DFT results

r2SCAN + T-matrix gives a Te(P) center in ZB indium phosphide (defect charge of +1) (remark: not checked against measurements; the defect's scattering is probably a little low; a weak resonance can come from the cell's size) a frequency of resonant phonon scattering of 1.5 THz.

LAK + Landauer transport predicts that Si substituting for Al at the Σ3 (111)[1-10] symmetric tilt grain boundary in CsCl-type NiAl (1.76 solute atoms per nm²) (remark: the same calculation in r2SCAN missed its lab check on pure metals' clean boundaries; may not be converged) has a change in specific resistance relative to the clean grain boundary of 0.032 fΩ m², a RA of 0.750 fΩ m², an electron reflection coefficient R (mean) of 44.7 % and a G/A (Landauer) of 0.5963 ×10¹⁵ S/m².

r2SCAN on r2SCAN+rVV10 geometries predicts that a Cl atom (bonded to Ti, and to Mo of the surface; one of 2 alike) of intact adsorbed TiCl4 on adsorbate-free Mo(110) (adsorbed at an areal density of 0.89/nm²) (remark: partly dissociated, with a bond stretched by over 18%; at best metastable, as a reacted form is lower) has a ground-state QTAIM charge of Cl of -0.67 e, a Bader charge on core-ionised Cl, counting the hole's positive charge of -0.07 e and an adsorbate Bader electron gain in the core-hole state (overstates charge transfer) of 0.61.

ωB97M-V//ωB97X-D3(BJ) predicts that gaseous SiCl3(OtBu) (name: (tert-butoxy)trichlorosilane) has a weight of Cl-centered 3p orbitals in the relaxed anion's excess-electron orbital of 38 %, a weight of Si-centered 3s orbitals in the relaxed anion's excess-electron orbital of 29 %, a weight of Si-centered 3p orbitals in the relaxed anion's excess-electron orbital of 22 %, a portion of the geometry-optimised anion's extra-electron orbital falling outside the shells occupied in the free atoms of 5 % and a root-mean-square orbital radius r_rms of the excess electron (relaxed anion) of 2.1 angstrom.

HSE06 + Boltzmann transport with a constant mean free path gives hcp rhenium (geometry optimized at the r²SCAN level) (remark: the same calculation in r2SCAN missed its lab check; the lattice has imaginary phonons at 295 K in one or more functionals) a Hall carrier concentration n_H at 295 K (from the magnitude of the mean R_H) of 14.2 ×10²² cm⁻³ and a Hall mobility at 295 K normalized to a 1 nm mean free path of 0.696 cm² V⁻¹ s⁻¹.

RPBE//rev-vdW-DF2 predicts that Co/Si-terminated CoSi(100): SiH2OC(CH3)(CHC(CH3)(O))* -> SiHOC(CH3)(CHC(CH3)(O))* + H* (remark: not checked against measurements) has a reaction energy relative to isolated adsorbed species, without coadsorbate interactions of 0.53 eV.

PBEsol ΔSCF on r2SCAN+rVV10 geometries predicts that an O atom (in C2H8HfInO3; bonded to H, Hf and In) of the adsorbed product of the step Hf-O-H* + InMe3 → Hf-O-InMe2* + CH4 (earlier: HfCl4 binds at O-H and loses Cl as HCl, then H2O replaces the grafted group's Cl with OH, releasing HCl (three times)) on OH-terminated α-cristobalite SiO2(101) bearing 4.9 single Si–OH groups per square nanometer (adsorbed at an areal density of 0.61/nm²) (remark: not checked against measurements; the product may have lower forms) has an O 1s binding energy shift relative to O bonded to 2 H in gas-phase H2O of -1.80 eV.

HSE06-D3(BJ)//r2SCAN+rVV10 predicts that the etch step (*Cl)3(*O)(*OH)HfCl → the surface without it + HfCl4(g) (HfCl4 leaving; once the site has reacted with 4 HCl) on bare m-HfO2(001) surface (1.06 nm^2 surface supercell) (remark: not checked against measurements; the surface is metastable, as it has a lower form) has a reaction energy including product desorption of 1.94 eV and a desorption energy (E_des) of the gas-phase product of 2.93 eV.

HSE06 on r2SCAN geometries gives an In atom (neighbours O at 2.05, 2.09, 2.13, 2.16 and 2.26 Å; nearest metal Ga at 3.25 Å; 4.47 Å from the defect) at an O vacancy (charge +1; the missing O was bonded to 2 In and 1 Ga; nearest metals Ga at 1.9 Å, In at 1.9 Å, In at 2.5 Å, Zn at 3.2 Å and In at 3.5 Å) in low-density amorphous InGaZnO4 (5.53 g/cm³) (remark: not checked against measurements; a learned potential made the glass; this method's Ga and In couplings were 30 to 70% too small in two measured radicals; the isotropic part lacks core polarization; this form is never the stable one in HSE06) a Fermi contact term for ¹¹⁵In of 74.9 MHz, a principal value of A(¹¹⁵In) with the smallest magnitude of 71.5 MHz, a principal value of A(¹¹⁵In) with the second-largest magnitude of 71.8 MHz and a ¹¹⁵In hyperfine interaction along the principal axis of strongest coupling of 81.2 MHz.

rev-vdW-DF2 predicts that NO_ads on tungsten (110) (remark: some starts fell apart, so it may be short-lived) has a ΔE_ZPE upon adsorption of 0.05 eV, a Bader charge on the adsorbate (net) of -1.40 e, a ΔΦ upon adsorption (1 adsorbate per 1.14 nm²) of 0.19 eV and a top harmonic vibrational frequency of the adsorbed species of 781 cm⁻¹.

CCSD(T)//ωB97X-D3(BJ) predicts that the gas-phase dissociative ionization e⁻ + RuI → Ru + I⁺ + 2 e⁻ (remark: not checked against measurements; includes a large, rough spin-orbit shift; an atom's spin-orbit lowering may be too small) has a thermodynamic threshold energy at 0 K of 12.82 eV.

transition-state theory on HSE06-D3(BJ)//r2SCAN+rVV10 with a ωB97M-V cluster correction gives the reaction SnCl2(g) + H* → SnHCl2* (insertion in a surface bond) at a surface Si atom on Si(001)-(2×1):H (slab area 2.36 nm² per cell) (remark: not checked against measurements) a log10(k/s⁻¹) from the adsorbed state at 800 °C of 5.4 and a log10(k/s⁻¹) from the adsorbed state at 1000 °C of 6.5.

r2SCAN+rVV10//rev-vdW-DF2 gives the reaction Al(CH3)Cl* → AlCl* + CH3* on Cu(111) (remark: the same calculation in rev-vdW-DF2 missed its lab check) an activation energy (E_a) relative to the adsorbed reactant state of 0.77 eV.

r2SCAN ΔSCF on r2SCAN+rVV10 geometries gives a surface Zr atom (bonded to 6 O, and to O of the adsorbate; 0.8 Å below the adsorbate-free surface's top heavy atom; one of 2 alike) beside intact adsorbed HCOOH on bare m-ZrO2(-111) surface (adsorbed at an areal density of 0.75/nm²) (remark: its lab check passed, but had no case like this; at best metastable, as a reacted form is lower; less sure for a transition metal in a compound) a Zr 3d5/2 CLS relative to the substrate component of -0.08 eV, a Zr 3d5/2 BE shift from the substrate line (initial-state part only) of -0.26 eV and a Zr 3d5/2 XPS shift due to final-state effects, measured from the substrate's own peak of 0.18 eV.

LAK on r2SCAN geometries predicts that an O atom (bonded to 1 In, 1 Ga and 1 Zn; 2.22 Å from the defect) at interstitial H (charge +1; as a hydroxyl; nearest metals Zn at 2.5 Å, In at 2.7 Å, Zn at 2.7 Å, In at 2.8 Å and Zn at 2.8 Å) in In-Ga-Zn oxide (amorphous, 3:1:1 metal atomic ratio) (remark: such values missed their lab check; a learned potential made the glass) has a ¹⁷O C_Q of 4.40 MHz.

r²SCAN predicts that C on Al's site next to interstitial O in alpha-Al2O3 (space group R-3c) (charge +1) (remark: such values missed their lab check, which had only other elements) has a defect-induced change in the 2p binding energy of one aluminum atom 2.7 Å from the center of the defect (initial-state model, relative to the perfect crystal) of 0.62 eV, a defect-induced change in the 2p binding energy of one aluminum atom 2.9 Å from the center of the defect (initial-state model, relative to the perfect crystal) of 0.49 eV, an initial-state Al 2p core-level binding-energy shift relative to the perfect crystal (single atom 3.0 Å from the defect center, lower value of the 2 inequivalent sites at that distance) of -0.18 eV, an initial-state Al 2p core-level binding energy shift relative to the pristine crystal for an atom 3.0 Å from the defect center (higher value of 2 inequivalent site types at that distance) of 0.64 eV, a defect-induced change in the 2p binding energy of one aluminum atom 3.3 Å from the center of the defect (initial-state model, relative to the perfect crystal) of 0.44 eV and a defect-induced change in the 2p binding energy of one aluminum atom 4.0 Å from the center of the defect (initial-state model, relative to the perfect crystal) of 0.81 eV.